DFT results

Crystal & Case & Theory & Remark & Interaction energy at a separation of 0.8 Å [eV] & Interaction energy at a separation of 0.9 Å [eV] & Interaction energy at a separation of 1 Å [eV] & Interaction energy at a separation of 1.1 Å [eV] & Interaction energy at a separation of 1.2 Å [eV] & Interaction energy at a separation of 1.3 Å [eV] \\
\hline
free pair of neutral palladium and tin atoms & lowest electronic state found, relative to the separate atoms & scalar-relativistic Hartree-Fock & not checked against measurements & 643.6 & 405.7 & 262.1 & 171.7 & 112.6 & 72.76 \\